DFT results

Within HSE, Sr3AlSb3 (space group Cmce, #64) is found to have a calculated electronic band gap of 1.1 eV. When it is measured, the band gap is 0.7 eV.